Computed values

Task: estimate the r²SCAN result for Rh2O3 [R-3c].
Answer: strongest infrared line 541 cm-1, strongest infrared line's intensity 731 km/mol, total infrared intensity 1799 km/mol and highest polar longitudinal frequency 642 cm-1

Task: estimate the r²SCAN result for Ba<sub>4</sub>B<sub>2</sub>ON<sub>4</sub> [#64].
Answer: strongest infrared line 1705 cm-1, strongest infrared line's intensity 2080 km/mol, total infrared intensity 8739 km/mol and highest polar longitudinal frequency 1746 cm-1

Q: What does r2SCAN+U and HSE06 give for Fe<sub>2</sub>SrBa<sub>2</sub>O<sub>6</sub> [#139]?
A: The strongest infrared line is 277 cm-1, the strongest infrared line's intensity is 4383 km/mol, the total infrared intensity is 8906 km/mol and the highest polar longitudinal frequency is 622 cm-1.

Task: estimate the r²SCAN result for Hf<sub>3</sub>Ba<sub>4</sub>O<sub>10</sub> [#139].
Answer: strongest infrared line 250 cm-1, strongest infrared line's intensity 3863 km/mol, total infrared intensity 18370 km/mol and highest polar longitudinal frequency 683 cm-1

Task: estimate the r²SCAN result for LaSeF [#194].
Answer: strongest infrared line 292 cm-1, strongest infrared line's intensity 542 km/mol, total infrared intensity 1181 km/mol and highest polar longitudinal frequency 365 cm-1

Task: estimate the r2SCAN+U and HSE06 result for CuCoP2O7 [P1].
Answer: strongest infrared line 1071 cm-1, strongest infrared line's intensity 1585 km/mol, total infrared intensity 9101 km/mol and highest polar longitudinal frequency 1236 cm-1

Q: What does r²SCAN give for half-Heusler SnPtTi?
A: The strongest infrared line is 217 cm-1, the strongest infrared line's intensity is 533 km/mol, the total infrared intensity is 825 km/mol and the highest polar longitudinal frequency is 239 cm-1.

Q: What does r²SCAN give for V<sub>2</sub>CaO<sub>6</sub> [#15]?
A: The strongest infrared line is 655 cm-1, the strongest infrared line's intensity is 4609 km/mol, the total infrared intensity is 9412 km/mol and the highest polar longitudinal frequency is 1042 cm-1.